First-principles data

cubic Sc2O3 in Ia-3, Al on Sc's site next to N on O's site, charge +4, C1 symmetry, atom: the defect's N, with 2 O and 1 Al as neighbours / r2SCAN / largest principal self-force constant with all other atoms frozen: 54.8 eV/Å² / middle eigenvalue of the on-site force-constant matrix with all other atoms held fixed: 37.5 eV/Å² / on-site force constant along the softest direction (all other atoms fixed): 4.73 eV/Å²
zircon (ZrSiO$_{4}$), H interstitial complexed with the H interstitial, charge 0, C2 symmetry, atom: one of the defect's two H, with 1 H and 1 Zr as neighbours / r2SCAN / largest principal self-force constant with all other atoms frozen: 37.3 eV/Å² / middle eigenvalue of the on-site force-constant matrix with all other atoms held fixed: 3.69 eV/Å² / on-site force constant along the softest direction (all other atoms fixed): 2.31 eV/Å² / H − D isotopic difference in harmonic zero-point vibrational energy (ZPVE): 74 meV
diamond-cubic germanium, H interstitial complexed with a Ga substitutional, at the measured lattice, charge 0, Cs but nearly C3v symmetry, atom: the defect's H, with 1 Ge and 1 Ga as neighbours / r2SCAN / largest principal self-force constant with all other atoms frozen: 16.8 eV/Å² / middle eigenvalue of the on-site force-constant matrix with all other atoms held fixed: 0.27 eV/Å² / on-site force constant along the softest direction (all other atoms fixed): 0.26 eV/Å² / H − D isotopic difference in harmonic zero-point vibrational energy (ZPVE): 48 meV
monoclinic HfO2 in P21/c, Mg on Hf's site next to S on O's site, charge +2, at a 3-fold site of O, C1 symmetry, atom: the defect's S, with 2 O, 1 Mg and 2 Hf as neighbours / r2SCAN / largest principal self-force constant with all other atoms frozen: 37.8 eV/Å² / middle eigenvalue of the on-site force-constant matrix with all other atoms held fixed: 29.2 eV/Å² / on-site force constant along the softest direction (all other atoms fixed): 17.2 eV/Å²
bixbyite diindium trioxide in Ia$\bar{3}$, No. 206, O-site F complexed with O-site C, charge -1, C1 symmetry, atom: the defect's C, with 4 In as neighbours / r2SCAN / largest principal self-force constant with all other atoms frozen: 23.2 eV/Å² / middle eigenvalue of the on-site force-constant matrix with all other atoms held fixed: 16.8 eV/Å² / on-site force constant along the softest direction (all other atoms fixed): 13.7 eV/Å²
hexagonal lanthanum sesquioxide in P$\bar{3}$m1, No. 164, O-site N complexed with La-site Al, charge +4, at a 4-fold site of O, C1 symmetry, atom: the defect's N, with 2 O, 1 Al and 2 La as neighbours / r2SCAN / largest principal self-force constant with all other atoms frozen: 49.3 eV/Å² / middle eigenvalue of the on-site force-constant matrix with all other atoms held fixed: 28.5 eV/Å² / on-site force constant along the softest direction (all other atoms fixed): 6.49 eV/Å²
4H-SiC in P63mc, Mg on Si's site next to vanadium (V, which isn't a vacancy) on Si's site, 4H polytype, charge -1, Cs symmetry, atom: the defect's Mg, with 4 C as neighbours / r2SCAN (remark: the structure may be metastable in r2SCAN) / largest principal self-force constant with all other atoms frozen: 15.4 eV/Å² / middle eigenvalue of the on-site force-constant matrix with all other atoms held fixed: 13.4 eV/Å² / on-site force constant along the softest direction (all other atoms fixed): 12.2 eV/Å²
zinc-blende gallium(III) antimonide, H interstitial complexed with Sb-site Si, charge 0, C3v symmetry, atom: the defect's Si, with 1 H and 3 Ga as neighbours / r2SCAN / largest principal self-force constant with all other atoms frozen: 13.8 eV/Å² / middle eigenvalue of the on-site force-constant matrix with all other atoms held fixed: 11.6 eV/Å² / on-site force constant along the softest direction (all other atoms fixed): 11.5 eV/Å²